At the r2SCAN ΔSCF level, an In atom (neighbours O at 2.12, 2.13, 2.14, 2.22, 2.26 and 2.27 Å; nearest metal Zn at 2.98 Å; 3.53 Å from the defect) at an O vacancy (charge +2; the missing O was bonded to 2 Ga; nearest metals Ga at 1.6 Å, Ga at 2.7 Å, Zn at 2.8 Å, Ga at 3.1 Å and In at 3.5 Å) in amorphous In-Ga-Zn oxide (In:Ga:Zn = 1:3:2) (remark: not checked against measurements; a learned potential made the glass; includes a lasting rearrangement of the glass; without the cell's charged background, about 0.2 eV higher per unit of positive charge) shows an In 3d core-level shift (CLS) from the mean In binding energy in the pristine film of -0.46 eV.

At the HSE06 ΔSCF on r2SCAN geometries level, an In atom (with a share of the trapped electrons; neighbours O at 2.16, 2.21, 2.25 and 2.43 Å; nearest metal Ga at 2.73 Å; 2.66 Å from the defect) at interstitial H (charge -1; as a hydroxyl; nearest metals Ga at 2.6 Å, In at 2.7 Å, In at 2.7 Å, Zn at 2.8 Å and Zn at 2.8 Å) in a-In–Ga–Zn–O with cation ratio In:Ga:Zn = 3:1:2 (remark: not checked against measurements; a learned potential made the glass; metals trap two of the electrons, and in HSE06 such forms are almost never as stable as charge +1; includes a lasting rearrangement of the glass; without the cell's charged background, about 0.2 eV higher per unit of positive charge) shows an In 3d core-level shift (CLS) from the mean In binding energy in the pristine film of -0.08 eV.

According to PBEsol ΔSCF on r2SCAN geometries, an In_Ga-Ca_Ga pair in beta-Ga2O3 (charge -1, on the Ga site with 6 O at 1.94 to 2.07 Å, atom: In with 6 O at 2.08 to 2.22 Å, part of the defect) (remark: such values missed their lab check, which had only other elements) has an In 3d core-level binding energy shift relative to substitutional In on the Ga site in charge state 0 of -0.40 eV.

According to r2SCAN ΔSCF, an In atom (with a share of the trapped electrons; neighbours O at 2.14, 2.15, 2.19 and 2.43 Å; nearest metal Zn at 2.61 Å; 1.64 Å from the defect) at an O vacancy (charge 0; the missing O was bonded to 1 In and 3 Zn; nearest metals Zn at 1.6 Å, In at 1.6 Å, Zn at 2.2 Å, Zn at 2.8 Å and In at 3.3 Å) in amorphous In-Zn mixed oxide with a molar In-to-Zn ratio of 1:2 (remark: not checked against measurements; a learned potential made the glass; it may ionize in a larger cell) has an In 3d core-level shift (CLS) from the mean In binding energy in the pristine film of -0.38 eV.

At the LAK ΔSCF on r2SCAN geometries level, a metal with a share of the trapped electrons at an O vacancy (charge 0) in amorphous In-Zn mixed oxide with a molar In-to-Zn ratio of 5:1 (remark: not checked against measurements; a learned potential made the glass; most sites may ionize in a larger cell; some sites aren't minima in HSE06; some sites include a lasting rearrangement of the glass) shows a mean shift in In 3d core-electron binding energy (ΔCEBE) across 33 sites where the atom is indium, measured from that element's average in the defect-free film of -0.26 eV, a lower end of the range of In 3d binding-energy shifts ΔEb at 33 In sites (zero at the In mean of the film without defects) of -0.75 eV, a ΔBE(In 3d) relative to the In mean in the defect-free film (max of 33 In sites) of 0.39 eV, an intersite spread in the chemical shift of the In 3d photoelectron binding energy (1σ, restricted to the 33 sites where that atom is In) of 0.30 eV, an In 3d BE shift vs. the defect-free film's In mean (average of the 9 sites with 3 O as bonded neighbors) of -0.22 eV and an In 3d BE shift vs. the defect-free film's In mean (average of the 17 sites with 4 O as bonded neighbors) of -0.25 eV.

At the LAK ΔSCF on r2SCAN geometries level, an In atom (neighbours O at 2.13, 2.18, 2.22, 2.25 and 2.41 Å; H at 1.90 Å; nearest metal Zn at 3.20 Å; 1.9 Å from the defect) at interstitial H (charge -1; as H on metal; nearest metals In at 1.9 Å, In at 2.0 Å, Ga at 3.0 Å, Ga at 3.2 Å and In at 3.4 Å) in a-In–Ga–Zn–O with cation ratio In:Ga:Zn = 2:3:1 (remark: not checked against measurements; a learned potential made the glass; the structure isn't a minimum in HSE06; usually not the lowest form at this charge; without the cell's charged background, about 0.2 eV higher per unit of positive charge) shows an In 3d core-level shift (CLS) from the mean In binding energy in the pristine film of 0.06 eV.

According to HSE06 ΔSCF on r2SCAN geometries, an In atom (with a share of the trapped electrons; neighbours O at 2.04, 2.10, 2.29 and 2.36 Å; nearest metal In at 2.66 Å; 2.27 Å from the defect) at an O vacancy (charge 0; the missing O was bonded to 3 In; nearest metals In at 1.5 Å, In at 2.3 Å, In at 2.8 Å, In at 3.8 Å and In at 3.9 Å) in amorphous In-Ga-Zn oxide (In:Ga:Zn = 4:1:1) (remark: not checked against measurements; a learned potential made the glass; includes a lasting rearrangement of the glass) has an In 3d core-level shift (CLS) from the mean In binding energy in the pristine film of 0.11 eV.

According to LAK ΔSCF on r2SCAN geometries, an In atom (neighbours O at 2.15, 2.18, 2.21, 2.23, 2.24 and 2.29 Å; nearest metal Zn at 3.14 Å; 2.35 Å from the defect) at interstitial H (charge +1; as a hydroxyl; nearest metals In at 2.4 Å, Zn at 2.5 Å, Zn at 2.6 Å, In at 2.6 Å and In at 2.6 Å) in amorphous In-Ga-Zn oxide (In:Ga:Zn = 3:1:1) (remark: not checked against measurements; a learned potential made the glass; without the cell's charged background, about 0.2 eV higher per unit of positive charge) has an In 3d core-level shift (CLS) from the mean In binding energy in the pristine film of 0.30 eV.

At the HSE06 ΔSCF on r2SCAN geometries level, an In atom (with a share of the trapped electrons; neighbours O at 2.11 and 2.16 Å; nearest metal Ga at 3.18 Å; 2.97 Å from the defect) at interstitial H (charge -1; as a hydroxyl; nearest metals Ga at 2.3 Å, Zn at 2.4 Å, In at 3.0 Å, Ga at 3.1 Å and In at 3.1 Å) in a-In–Ga–Zn–O with cation ratio In:Ga:Zn = 1:1:2 (remark: not checked against measurements; a learned potential made the glass; it may ionize in a larger cell; metals trap two of the electrons, and in HSE06 such forms are almost never as stable as charge +1; without the cell's charged background, about 0.2 eV higher per unit of positive charge) shows an In 3d core-level shift (CLS) from the mean In binding energy in the pristine film of -0.88 eV.

According to HSE06 ΔSCF on r2SCAN geometries, an In atom (with a share of the trapped electrons; neighbours O at 2.11, 2.12, 2.15 and 2.35 Å; nearest metal In at 3.05 Å; 4.42 Å from the defect) at interstitial H (charge -1; as a hydroxyl; nearest metals In at 2.6 Å, In at 2.7 Å, In at 2.8 Å, In at 2.8 Å and In at 2.9 Å) in amorphous form of In2O3 (remark: not checked against measurements; a learned potential made the glass; metals trap two of the electrons, and in HSE06 such forms are almost never as stable as charge +1; includes a lasting rearrangement of the glass; without the cell's charged background, about 0.2 eV higher per unit of positive charge) has an In 3d core-level shift (CLS) from the mean In binding energy in the pristine film of -0.07 eV.

According to HSE06 ΔSCF on r2SCAN geometries, an In atom (with a share of the trapped electrons; neighbours O at 2.16, 2.22 and 2.25 Å; H at 2.29 Å; nearest metal Zn at 2.95 Å; 1.82 Å from the defect) at an O vacancy holding one H (charge -1; as H on metal; the missing O was bonded to 3 In and 1 Zn; nearest metals In at 1.8 Å, In at 2.2 Å, Zn at 2.2 Å, In at 2.3 Å and Zn at 3.7 Å) in a-In–Ga–Zn–O with cation ratio In:Ga:Zn = 2:1:2 (remark: not checked against measurements; a learned potential made the glass; it may ionize in a larger cell; metals trap two of the electrons, and in HSE06 such forms are almost never as stable as charge +1; without the cell's charged background, about 0.2 eV higher per unit of positive charge) has an In 3d core-level shift (CLS) from the mean In binding energy in the pristine film of -0.69 eV.

At the HSE06 ΔSCF level, an In atom (bonded to 4 O at 2.04 to 2.20 Å and 2 F at 2.30 to 2.37 Å; bonded to the added F; 4.4 Å into the amorphous In2O3 from the interface) at an O vacancy with added 2 F (charge 0; 5.5 Å into the amorphous In2O3 from the interface) in a stack of amorphous HfO2 on an amorphous In2O3 substrate (remark: atoms' shifts narrowly missed their lab check; one small model of the interface; includes a wider rearrangement of the stack) shows an indium 3d binding energy minus its average over the interior of the amorphous In2O3 lacking the defect of 0.27 eV.

At the LAK ΔSCF on r2SCAN geometries level, an In atom (neighbours O at 2.04, 2.11, 2.23, 2.23 and 2.36 Å; H at 1.78 Å; nearest metal Ga at 3.09 Å; 1.78 Å from the defect) at interstitial H (charge -1; as H on metal; nearest metals In at 1.8 Å, In at 2.2 Å, Zn at 2.8 Å, In at 3.2 Å and Ga at 3.4 Å) in a-In–Ga–Zn–O with cation ratio In:Ga:Zn = 3:2:1 (remark: not checked against measurements; a learned potential made the glass; usually not the lowest form at this charge; without the cell's charged background, about 0.2 eV higher per unit of positive charge) shows an In 3d core-level shift (CLS) from the mean In binding energy in the pristine film of -0.84 eV.

At the r2SCAN ΔSCF level, a metal with a share of the trapped electrons at an O vacancy (charge 0) in a-In–Ga–Zn–O with cation ratio In:Ga:Zn = 1:2:1 (remark: not checked against measurements; a learned potential made the glass; some sites include a lasting rearrangement of the glass) shows an In 3d BE shift vs. the defect-free film's In mean (average of the 4 sites with 5 O as bonded neighbors) of -0.53 eV, a mean shift in Zn 2p core-electron binding energy (ΔCEBE) across 5 sites where the atom is zinc, measured from that element's average in the defect-free film of -0.02 eV, a lower end of the range of Zn 2p binding-energy shifts ΔEb at 5 Zn sites (zero at the Zn mean of the film without defects) of -0.46 eV, a ΔBE(Zn 2p) relative to the Zn mean in the defect-free film (max of 5 Zn sites) of 0.36 eV and an intersite spread in the chemical shift of the Zn 2p photoelectron binding energy (1σ, restricted to the 5 sites where that atom is Zn) of 0.34 eV.

According to LAK ΔSCF on r2SCAN geometries, an In atom (neighbours O at 2.08, 2.15, 2.19, 2.25 and 2.61 Å; H at 1.82 Å; nearest metal In at 3.04 Å; 1.82 Å from the defect) at interstitial H (charge -1; as H on metal; nearest metals In at 1.8 Å, In at 1.9 Å, Zn at 2.6 Å, In at 3.2 Å and Zn at 3.5 Å) in amorphous In-Zn mixed oxide with a molar In-to-Zn ratio of 2:1 (remark: not checked against measurements; a learned potential made the glass; usually not the lowest form at this charge; without the cell's charged background, about 0.2 eV higher per unit of positive charge) has an In 3d core-level shift (CLS) from the mean In binding energy in the pristine film of 0.06 eV.

At the r2SCAN ΔSCF level, an In atom (with a share of the trapped electrons; neighbours O at 2.07, 2.13, 2.15 and 2.45 Å; nearest metal In at 2.91 Å; 2.76 Å from the defect) at interstitial H (charge -1; as a hydroxyl; nearest metals Ga at 2.7 Å, Ga at 2.7 Å, In at 2.8 Å, In at 2.8 Å and Ga at 3.2 Å) in amorphous In-Ga oxide (In:Ga = 3:1) (remark: not checked against measurements; a learned potential made the glass; metals trap two of the electrons, and in HSE06 such forms are almost never as stable as charge +1; includes a lasting rearrangement of the glass; without the cell's charged background, about 0.2 eV higher per unit of positive charge) shows an In 3d core-level shift (CLS) from the mean In binding energy in the pristine film of -0.27 eV.

At the HSE06 ΔSCF on r2SCAN geometries level, an In atom (with a share of the trapped electrons; neighbours O at 2.19, 2.22, 2.23 and 2.27 Å; H at 2.06 Å; nearest metal In at 2.79 Å; 1.83 Å from the defect) at an O vacancy holding one H (charge -1; as H on metal; the missing O was bonded to 3 In and 1 Zn; nearest metals In at 1.8 Å, In at 2.1 Å, Zn at 2.2 Å, In at 2.3 Å and Ga at 3.2 Å) in a-In–Ga–Zn–O with cation ratio In:Ga:Zn = 2:1:1 (remark: not checked against measurements; a learned potential made the glass; it may ionize in a larger cell; metals trap two of the electrons, and in HSE06 such forms are almost never as stable as charge +1; without the cell's charged background, about 0.2 eV higher per unit of positive charge) shows an In 3d core-level shift (CLS) from the mean In binding energy in the pristine film of -0.70 eV.

According to r2SCAN ΔSCF, an In atom (with a share of the trapped electrons; neighbours O at 2.19, 2.22, 2.28 and 2.42 Å; nearest metal Ga at 2.94 Å; 1.74 Å from the defect) at an O vacancy (charge 0; the missing O was bonded to 3 In; nearest metals In at 1.7 Å, In at 2.0 Å, In at 2.2 Å, In at 3.2 Å and In at 3.3 Å) in amorphous In-Ga mixed oxide with a molar In-to-Ga ratio of 2:1 (remark: not checked against measurements; a learned potential made the glass) has an In 3d core-level shift (CLS) from the mean In binding energy in the pristine film of -0.11 eV.

According to r2SCAN ΔSCF, an In atom (neighbours O at 2.09, 2.14, 2.19, 2.26, 2.34 and 2.52 Å; nearest metal In at 3.13 Å; 2.22 Å from the defect) at an O vacancy (charge +2; the missing O was bonded to 4 In; nearest metals In at 2.1 Å, In at 2.2 Å, In at 2.2 Å, In at 2.2 Å and Ga at 3.4 Å) in amorphous In-Ga mixed oxide with a molar In-to-Ga ratio of 1:1 (remark: not checked against measurements; a learned potential made the glass; without the cell's charged background, about 0.2 eV higher per unit of positive charge) has an In 3d core-level shift (CLS) from the mean In binding energy in the pristine film of 0.41 eV.

At the HSE06 ΔSCF on r2SCAN geometries level, an In atom (with a share of the trapped electrons; neighbours O at 2.13, 2.17, 2.27 and 2.36 Å; nearest metal Zn at 2.61 Å; 5.11 Å from the defect) at an O vacancy holding one H (charge -1; as H on metal; the missing O was bonded to 1 Ga and 2 Zn; nearest metals Ga at 1.8 Å, Zn at 1.9 Å, Zn at 2.5 Å, Ga at 2.9 Å and Zn at 3.4 Å) in a-In–Ga–Zn–O with cation ratio In:Ga:Zn = 1:3:6 (remark: not checked against measurements; a learned potential made the glass; it may ionize in a larger cell; metals trap two of the electrons, and in HSE06 such forms are almost never as stable as charge +1; without the cell's charged background, about 0.2 eV higher per unit of positive charge) shows an In 3d core-level shift (CLS) from the mean In binding energy in the pristine film of -1.12 eV.

According to LAK ΔSCF on r2SCAN geometries, the metal atom (of those within 4 Å) whose 1s level changes most at interstitial H (charge +1) in a-InGaZnO4 (cooling rate 270 K/ps) (remark: not checked against measurements; a learned potential made the glass; without the cell's charged background, about 0.2 eV higher per unit of positive charge; most sites include a lasting rearrangement of the glass) has a mean shift in In 3d core-electron binding energy (ΔCEBE) across 9 sites where the atom is indium, measured from that element's average in the defect-free film of 0.27 eV, a lower end of the range of In 3d binding-energy shifts ΔEb at 9 In sites (zero at the In mean of the film without defects) of -0.04 eV, a ΔBE(In 3d) relative to the In mean in the defect-free film (max of 9 In sites) of 0.75 eV and an In 3d BE shift vs. the defect-free film's In mean (average of the 4 sites with 5 O as bonded neighbors) of 0.39 eV.

According to HSE06 ΔSCF on r2SCAN geometries, an In atom (with a share of the trapped electrons; neighbours O at 2.16, 2.21, 2.25 and 2.45 Å; nearest metal In at 2.89 Å; 2.93 Å from the defect) at interstitial H (charge -1; as a hydroxyl; nearest metals Zn at 2.4 Å, Zn at 2.9 Å, In at 2.9 Å, Zn at 2.9 Å and In at 3.0 Å) in amorphous In-Zn mixed oxide with a molar In-to-Zn ratio of 1:3 (remark: not checked against measurements; a learned potential made the glass; it may ionize in a larger cell; metals trap two of the electrons, and in HSE06 such forms are almost never as stable as charge +1; includes a lasting rearrangement of the glass; without the cell's charged background, about 0.2 eV higher per unit of positive charge) has an In 3d core-level shift (CLS) from the mean In binding energy in the pristine film of -0.74 eV.

According to LAK ΔSCF on r2SCAN geometries, an In atom (neighbours O at 2.07, 2.11, 2.12, 2.16 and 2.19 Å; nearest metal Zn at 3.05 Å) in a-In–Ga–Zn–O with cation ratio In:Ga:Zn = 1:1:4 (non-defective cell, melt-quench realization 5) (remark: not checked against measurements; a learned potential made the glass) has an In 3d core-level shift (CLS) from the mean In binding energy in the pristine film of -0.15 eV.

According to HSE06 ΔSCF, an In atom (bonded to 1 H at 2.11 Å and 3 As at 2.56 to 2.58 Å; bonded to the added H; 8.0 Å into the In0.5Ga0.5As from the interface) at interstitial H (charge +1; 9.0 Å into the In0.5Ga0.5As from the interface) in a stack of Al2O3 on As-terminated In0.5Ga0.5As(001) (remark: atoms' shifts narrowly missed their lab check; one small model of the interface; the alloy is an ordered stand-in) has an In 3d core-level shift (CLS) referenced to the same atom in the defect-free cell of 0.77 eV.

According to r2SCAN ΔSCF, an In atom (with a share of the trapped electrons; neighbours O at 2.04, 2.29, 2.41 and 2.55 Å; nearest metal In at 2.98 Å; 2.51 Å from the defect) at interstitial H (charge -1; as a hydroxyl; nearest metals In at 2.5 Å, In at 2.6 Å, In at 2.7 Å, In at 2.7 Å and In at 3.0 Å) in a-In–Ga–Zn–O with cation ratio In:Ga:Zn = 10:1:1 (remark: not checked against measurements; a learned potential made the glass; it may ionize in a larger cell; metals trap two of the electrons, and in HSE06 such forms are almost never as stable as charge +1; includes a lasting rearrangement of the glass; without the cell's charged background, about 0.2 eV higher per unit of positive charge) has an In 3d core-level shift (CLS) from the mean In binding energy in the pristine film of -0.15 eV.

According to r2SCAN ΔSCF, a metal with a share of the trapped electrons at interstitial H (charge -1; with two electrons trapped on metals) in a-In–Ga–Zn–O with cation ratio In:Ga:Zn = 5:1:3 (remark: not checked against measurements; a learned potential made the glass; without the cell's charged background, about 0.2 eV higher per unit of positive charge; most sites may ionize in a larger cell; some sites aren't minima in HSE06; most sites include a lasting rearrangement of the glass; most sites are probably less stable than at charge +1) has a mean shift in In 3d core-electron binding energy (ΔCEBE) across 32 sites where the atom is indium, measured from that element's average in the defect-free film of -0.44 eV, a lower end of the range of In 3d binding-energy shifts ΔEb at 32 In sites (zero at the In mean of the film without defects) of -0.93 eV, a ΔBE(In 3d) relative to the In mean in the defect-free film (max of 32 In sites) of 0.08 eV, an In 3d BE shift vs. the defect-free film's In mean (average of the 8 sites with 3 O as bonded neighbors) of -0.38 eV, an In 3d BE shift vs. the defect-free film's In mean (average of the 17 sites with 4 O as bonded neighbors) of -0.49 eV and an In 3d BE shift vs. the defect-free film's In mean (average of the 7 sites with 5 O as bonded neighbors) of -0.39 eV.

At the r2SCAN ΔSCF level, a V_In-P_In pair in zinc blende InP (charge -1, atom: In with 4 P at 2.52 to 2.60 Å, 4.0 Å from the defect) (remark: such values missed their lab check, which had only other elements; one k-point can split like atoms by about 0.3 eV) shows a binding-energy shift of the In 3d photoemission peak from its position in the defect-free material of -0.55 eV, an initial-state term of ΔEB(In 3d) (defective minus perfect crystal) of -0.53 eV and a core-hole screening component of the indium 3d XPS chemical shift vs. the defect-free crystal of -0.02 eV.

At the HSE06 ΔSCF on r2SCAN geometries level, a V_In-Te_As pair in CuAu-I ordered In0.5Ga0.5As (In and Ga in alternate (001) planes (the real alloy is mostly random), charge -2, atom: In with 3 As at 2.62 to 2.63 Å and 1 Te at 2.81 Å, 2.8 Å from the defect) (remark: such values missed their lab check, which had only other elements; one k-point can split like atoms by about 0.3 eV) shows a binding-energy shift of the In 3d photoemission peak from its position in the defect-free material of -0.26 eV.

At the HSE06 ΔSCF on r2SCAN geometries level, an In atom (with a share of the trapped electrons; neighbours O at 2.06, 2.13, 2.25 and 2.27 Å; nearest metal Zn at 3.18 Å; 1.96 Å from the defect) at an O vacancy with one H 3.2 Å away (charge -1; as H on metal; the missing O was bonded to 1 In, 1 Ga and 1 Zn; the metals nearest to the vacant site are In at 1.7 Å, In at 2.0 Å, In at 2.3 Å, Zn at 2.3 Å and Zn at 3.7 Å) in a-In–Ga–Zn–O with cation ratio In:Ga:Zn = 5:1:6 (remark: not checked against measurements; a learned potential made the glass; the structure isn't a minimum in HSE06; metals trap two of the electrons, and in HSE06 such forms are almost never as stable as charge +1; without the cell's charged background, about 0.2 eV higher per unit of positive charge) shows an In 3d core-level shift (CLS) from the mean In binding energy in the pristine film of -0.41 eV.

According to r2SCAN ΔSCF, the metal atom (of those within 4 Å) whose 1s level changes most at an O vacancy (charge +2) in a-In–Ga–Zn–O with cation ratio In:Ga:Zn = 2:1:3 (remark: not checked against measurements; a learned potential made the glass; without the cell's charged background, about 0.2 eV higher per unit of positive charge; some sites include a lasting rearrangement of the glass) has a mean shift in In 3d core-electron binding energy (ΔCEBE) across 13 sites where the atom is indium, measured from that element's average in the defect-free film of 0.35 eV, a lower end of the range of In 3d binding-energy shifts ΔEb at 13 In sites (zero at the In mean of the film without defects) of -0.10 eV, a ΔBE(In 3d) relative to the In mean in the defect-free film (max of 13 In sites) of 1.20 eV, an In 3d BE shift vs. the defect-free film's In mean (average of the 3 sites with 4 O as bonded neighbors) of 0.32 eV, an In 3d BE shift vs. the defect-free film's In mean (average of the 8 sites with 5 O as bonded neighbors) of 0.22 eV and a mean shift in Zn 2p core-electron binding energy (ΔCEBE) across 17 sites where the atom is zinc, measured from that element's average in the defect-free film of 0.39 eV.

At the HSE06 ΔSCF on r2SCAN geometries level, a Li_Zn-In_Zn pair in zinc blende SeZn (charge 0, atom: In with 4 Se at 2.55 to 2.60 Å, part of the defect) (remark: such values missed their lab check, which had only other elements) shows an In 3d core-level binding energy shift relative to substitutional In on the Zn site in charge state +1 of -0.38 eV.

At the HSE06 ΔSCF on r2SCAN geometries level, an In atom (neighbours O at 2.11, 2.11, 2.13, 2.19, 2.21 and 2.46 Å; nearest metal Ga at 2.94 Å) in amorphous In-Ga mixed oxide with a molar In-to-Ga ratio of 1:5 (non-defective cell, melt-quench realization 6) (remark: not checked against measurements; a learned potential made the glass) shows an In 3d core-level shift (CLS) from the mean In binding energy in the pristine film of -0.04 eV.